S-decorated Σ7(321)/[-111] STGB in fcc-Ir, sitting substitutionally on Ir positions, solute excess counted as 1.21 solute atoms per nm² by r²SCAN -> smallest distance between an sulfur atom and any iridium atom 2.28 Å, q_Bader(S solute) -0.24 e, additional expansion perpendicular to the boundary plane vs. the clean boundary 0.02 Å
1T-IrTe₂ by PBEsol + Boltzmann transport with electron-phonon scattering (remark: the same calculation in r2SCAN missed its lab check; without dispersion, so weakly bound layers or chains may lie too far apart) -> ρ_a(295 K), phonon-limited 28.6 μΩ-cm, electrical resistivity due to phonon scattering at 295 K, current along c 55.6 μΩ-cm, 295 K lattice-scattering resistivity ρ_ph (harmonic mean over the three principal axes) 34.2 μΩ-cm, electron mean free path at 295 K, ρλ/ρ_ph 3.69 nm
amorphous SiO₂ with 4.1×10¹⁴ OH/cm², reaction O-H* + Hf(MeCp)2Me(OMe) → O-Hf(MeCp)2(OMe)* + CH4 (Hf(MeCp)2Me(OMe) = methoxo(methyl)bis(methylcyclopentadienyl)hafnium) at a full inhibitor layer of trimethoxy(propyl)silane (bound by Si(nPr)(OMe)3 + H* → SiC5H13O2* + CH4O; 2.8 per nm²), simulation cell cross-section 1.45 nm² by ωB97M-V//r2SCAN+rVV10 (remark: not checked against measurements; a structure isn't fully relaxed; from a constrained structure, not a true saddle; one patch of a glass that a learned potential made; the slab has a lower form) -> TS energy relative to separated reactants 3.10 eV, E_TS − E_IS, with the adsorbed state as initial state (IS) 3.92 eV, ΔE_TS, inhibited minus uninhibited surface, each at its best site 3.71 eV
pair of neutral Na and Ag atoms in vacuum, lowest electronic state obtained, classical binary collision, repulsive part of the potential only, energy in the centre-of-mass frame by scalar-relativistic ωB97M-V (remark: not checked against measurements) -> σ_m at 100 eV 3.53 Å², σ_m at 300 eV 2.07 Å², σ_m at 1000 eV 1.02 Å², σ_m at 3000 eV 0.482 Å²
dissociative electron attachment to gas-phase SnF₄(C₂H₄) giving SnF₃(C₂H₄)⁻ (a weakly bound complex of fragments) + F by B2GP-PLYP-D3(BJ)//ωB97X-D3(BJ) (remark: not checked against measurements) -> 0 K thermochemical limit for the reaction 0.45 eV
HfCp(NMe2)3 adsorbed on Si(100)-(2×1), with one H on each dimer atom, coverage 0.85 per nm², intact by r2SCAN+rVV10 -> substrate deformation energy E_def,sub 0.01 eV, adsorbate preparation energy 0.02 eV, adsorbate-surface interaction energy E_int at the adsorbed geometry -0.65 eV, nonlocal dispersion contribution to the adsorption energy -0.52 eV
T-phase (P42/nmc) HfO₂ (101) film with 6 layers of metal ions and vacuum on both sides, 3.6 × 3.6 × 5.2 Å cell setting, bare surfaces, 2 Hf replaced by La in the 2nd cation layer and 1 O removed from the slab per 45 Å² cell by r2SCAN on r2SCAN+rVV10 geometries (remark: the same calculation in r2SCAN+rVV10 missed its lab check; the doped film is only metastable; includes the doped film's leaving its phase with the dopants in the middle) -> seg. energy w.r.t. mid-film (negative means favorable) 0.237 eV per La
baddeleyite-type (P21/c) Hf₀.₇₅Zr₀.₂₅O₂ with 6.25% of O sites left empty and no charge compensation of the vacancies, σ = 0, single SQS configuration, Hf₂₄Zr₈O₆₀ by r2SCAN+rVV10 -> lattice parameter β of the monoclinic cell 98.8 degrees, volume per cation 34.10 Å³
Al3Li [Pm-3m], interstitial O by r²SCAN -> relaxation volume in a 216-site supercell 9.2 Å³, shortest defect–Al distance 1.83 Å, QTAIM charge of the O defect atom -1.91 e
single hafnium atom on the (110) face of tantalum by transition-state theory on r2SCAN+rVV10 (remark: this method missed its lab check on barriers) -> hop frequency per pathway in the easiest direction at 25 °C 1.1e+06 s⁻¹, hop frequency per pathway in the easiest direction at 100 °C 1.9e+07 s⁻¹, hop frequency per pathway in the easiest direction at 250 °C 4.9e+08 s⁻¹, hop frequency per pathway in the easiest direction at 400 °C 3e+09 s⁻¹
amorphous In-Zn oxide (In:Zn = 1:5), O atom (bonded to 4 Zn; 3.34 Å from the defect) at interstitial H (charge -1; as H on metal; nearest metals Zn at 1.6 Å, Zn at 1.7 Å, Zn at 2.7 Å, Zn at 2.8 Å and In at 2.8 Å) by HSE06 on r2SCAN geometries (remark: such values missed their lab check; a learned potential made the glass; usually not the lowest form at this charge) -> nuclear quadrupole coupling constant C_Q of ¹⁷O 3.23 MHz
amorphous InGaZnO₄ with a low mass density of 5.24 g cm⁻³, Ga atom (bonded to 4 O; 2.42 Å from the defect) at interstitial H (charge +1; as a hydroxyl; nearest metals Ga at 2.4 Å, Ga at 2.5 Å, Ga at 2.5 Å, Ga at 2.6 Å and Zn at 2.8 Å) by HSE06 on r2SCAN geometries (remark: such values missed their lab check; a learned potential made the glass) -> ⁷¹Ga quadrupolar coupling constant C_Q -10.4 MHz
clean (111)-oriented platinum surface, one impact of a neutral 6.8 eV Xe atom, 45° off normal, 0 K slab, initial line of flight 1.53 and 1.54 Å from two outermost-layer Pt atoms by r2SCAN molecular dynamics (remark: one trajectory, not a mean) -> residual kinetic energy of the retained atoms when the run ends at 424 fs 0.79 eV, end-of-run PE gain (after 424 fs) 1.08 eV, total energy absorbed by the damping that represents the bulk at the final time of 424 fs 0.83 eV
Ru (0001), bare, reaction HfCp(NMe2)3 → C11H22HfN3* + H* (by C-H scission; HfCp(NMe2)3 = (cyclopentadienyl)tris(dimethylamido)hafnium) at a full inhibitor layer of diethyl sulfide (bound by Et2S → C2H5S* + C2H5*; 2.5 per nm²), 1.57 nm² supercell, gas pressure 10 Pa by transition-state theory on optB88-vdW//r2SCAN+rVV10 (remark: not checked against measurements; an unconfirmed saddle; assumes that the H is carried off; the inhibitors move aside, over an unknown barrier; with estimated vibrations) -> log10 of the net turnover frequency in s⁻¹ at 150 °C, neglecting competing reactions -7.1, log10 of the net turnover frequency in s⁻¹ at 250 °C, neglecting competing reactions -7.1, log10 of the net turnover frequency in s⁻¹ at 350 °C, neglecting competing reactions -7.1
LiMgAuSn [F-43m], r2SCAN structure by PBEsol + Boltzmann transport with a constant relaxation time (remark: the same calculation in r2SCAN missed its lab check on Hall coefficients for a constant mean free path; the lattice has imaginary phonons at 295 K in one or more functionals) -> low-field Hall coefficient R_0 at T = 295 K 7.23 ×10⁻¹⁰ m³/C
amorphous 5:1:3 indium-gallium-zinc oxide, O atom (bonded to 3 In and 1 Zn; 3.48 Å from the defect) at an O vacancy (charge 0; the missing O was bonded to 2 In and 1 Zn; nearest metals In at 1.4 Å, In at 2.1 Å, Zn at 2.2 Å, In at 3.2 Å and Zn at 3.3 Å) by HSE06 on r2SCAN geometries (remark: such values missed their lab check; a learned potential made the glass) -> nuclear quadrupole coupling constant C_Q of ¹⁷O -1.09 MHz
Cu2O(100) with 5.6 bridging OH per nm² (a model of copper's native oxide), (ethylcyclopentadienyl)(pyrrolyl)ruthenium adsorbed, 1.43 nm² cell by rev-vdW-DF2//r2SCAN+rVV10 (remark: not checked against measurements) -> E_ads of the molecule (negative = bound) -0.97 eV
O_i in the Mo(110)-electrode/amorphous Al₂O₃/Mo(110)-electrode stack with 6.2 nm⁻² of excess O, interface #1, 1.4 Å from the electrode's outermost atomic layer, 8.9×10¹³/cm² by r²SCAN (remark: one site in one model; the defect moves or rebonds away from this site; not checked against measurements) -> formation energy at the metal gate Fermi level, chemical potential from O₂ molecules -4.77 eV
Sc-doped anatase TiO₂ with 2 Sc substituting for Ti and 1 oxygen vacancy per 12 formula units, lowest-energy config. found, stress σ = 0, s.g. P1, ideal anatase axes a ≤ b by LDA (remark: the same calculation in r2SCAN+rVV10 missed its lab check; the cell is polar, so this may be a frozen ferroelectric's response) -> soft TO mode frequency for E ∥ a 284 cm⁻¹, ω_soft (E ∥ b) 77 cm⁻¹, c-axis soft-mode frequency 350 cm⁻¹, soft-mode fraction of the ionic dielectric constant along a 0.16, soft-mode dielectric strength normalised to the sum over all polar phonons (E ∥ b) 0.13, c-axis soft-mode contribution normalized to the c-axis ionic dielectric constant 0.17
Zn-Hf co-doped wurtzite AlN with 8.33% Zn and 8.33% Hf on the cation sites, (0001) film, equibiaxial strain +2%, one SQS realization, cell contents Al₄₀Zn₄Hf₄N₄₈ by r2SCAN+rVV10 -> volume per cation 22.20 Å³, lattice parameter ratio c/a 1.529, mean wurtzite internal parameter u 0.3923, mean biaxial stress (tension positive) 7.8 GPa
the aqueous cleavage of the B-O bond of B(OH)2-OSi(OH)3 (a cluster model of borosilicate glass) by HF2⁻, 3 further explicit waters, etchant at 1 mol/L, associative path by DLPNO-CCSD(T)/CBS//B3LYP-D4 plus ωB97M-V/SMD solvation (remark: this method missed its lab check; a lower path may exist) -> Gibbs free energy of activation ΔG‡ at 25 °C for the greatest climb from the reactants or any previously reached minimum 39.7 kJ/mol, log10 k (Eyring, per bond, k in s⁻¹, 25 °C, 1 M etchant) 5.8
wurtzite Al₀.₆₇Sc₀.₃₃N(0001) film sandwiched between two Al(111) electrodes under short-circuit boundary conditions, 8 cation planes thick, ordered alloy with zigzag chains of the rarer cation, fcc Al strained to fit the film, abrupt single-domain model, with 1/3 N removed and 1/3 O added for each outermost cation at its top interface, polarized away from the top interface, at the interface that the polarization points toward by r2SCAN+rVV10 (remark: not checked against measurements) -> interlayer spacing between the last cation layer of the film and the first electrode layer 2.69 Å, intralayer buckling of the electrode's 1st layer 0.10 Å, net charge of the nearer electrode half by Bader partitioning, normalised to interface area -3.01 e/nm², ⟨q_Bader⟩ of the film's outermost N atoms -2.24 e, maximum protrusion of film nitrogen beyond the film's outermost cations -0.53 Å
substitutional Al at the Si site 3.0 Å below the Co/Si-terminated CoSi(100) surface by rev-vdW-DF2 -> Al z-coordinate relative to the top atoms of the clean slab (positive towards vacuum) -2.97 Å, shift of Al from its lattice site 0.02 Å, distance from the aluminum atom to its nearest cobalt neighbor 2.37 Å, distance from the aluminum atom to its nearest silicon neighbor 2.69 Å, Bader charge on Al 1.97 e, maximum atomic displacement d_max in the host 0.09 Å
amorphous Ga-Zn oxide (Ga:Zn = 1:1), O atom (bonded to 1 Ga and 3 Zn; 3.98 Å from the defect) at an O vacancy holding one H (charge +1; as H on metal; the missing O was bonded to 1 Ga and 3 Zn; nearest metals Zn at 1.7 Å, Zn at 1.8 Å, Zn at 2.6 Å, Ga at 3.2 Å and Ga at 3.2 Å) by r²SCAN (remark: not checked against measurements; a learned potential made the glass; includes a lasting rearrangement of the glass; without the cell's charged background, about 0.2 eV higher per unit of positive charge; with the core hole its sign may differ) -> O 1s BE shift (initial state only) vs. mean O BE of the defect-free film -0.28 eV, initial-state O 1s core-level binding energy shift relative to the same atom in the defect-free structure 0.22 eV